Computed values

Crystal; Space group; System; Theory; Remark; Result
reaction AlI* → Al* + I* on Al/Cu-terminated η2-CuAl(001) (axes b < c < a); -; -; optB88-vdW//rev-vdW-DF2; this method puts whole depositions too far uphill; reaction energy (each species adsorbed separately) -0.18 eV
TaP; I41md; cleavage on the (100) plane, NbAs-type structure, a cut that shares one atomic plane's atoms between the two sides, with P outermost on one side and Ta and P on the other; r²SCAN; r2SCAN probably overstates the clean faces' magnetism; "traction (at a rigid opening of 0.15 Å) 20.5 GPa; traction (at a rigid opening of 0.3 Å) 33.3 GPa; traction (at a rigid opening of 0.45 Å) 40.1 GPa; traction (at a rigid opening of 0.6 Å) 42.5 GPa; traction (at a rigid opening of 0.8 Å) 41.1 GPa; traction (at a rigid opening of 1.05 Å) 35.4 GPa"